First-principles data

r²SCAN molecular dynamics predicts that one impact of a neutral 35 eV Ar atom on Si(100)-(2×1), with one Cl on each dimer atom (incident along the normal, aimed at a point 0.1 Å from the highest Si atom, on a line that passes 0.75 Å from Cl 1.9 Å above the top and 0.10 Å from Si at the top, slab at 0 K, depths below the host's highest atom, negative above it) (remark: one trajectory, not a mean) has a depth z of the projectile 31.4 fs into the simulation of -2.47 Å, a depth z of the projectile 41.3 fs into the simulation of -2.11 Å, a depth z of the projectile 83.2 fs into the simulation of -1.33 Å, a depth z of the projectile 155.2 fs into the simulation of -1.49 Å, a depth z of the projectile 215.2 fs into the simulation of -2.48 Å and a depth z of the projectile 269 fs into the simulation of -3.68 Å.